Computed values

Within r2SCAN shifted to the HSE06 gap, AgHgInF6 in P42nm is found to have a theoretical onset above band gap of 0.53 eV, an onset of direct absorption at 10 per μm of 5.79 eV, a direct absorption at 589 nm of 0.00 per μm and an efficiency of an ideal solar cell 0.5 μm thick by direct absorption of 8.8 %.

Within r2SCAN shifted to the HSE06 gap, AgScS₂ in R3̄m is found to have a theoretical onset above band gap of 0.83 eV, an onset of direct absorption at 10 per μm of 3.44 eV, a direct absorption at 589 nm of 0.00 per μm and an efficiency of an ideal solar cell 0.5 μm thick by direct absorption of 1.8 %.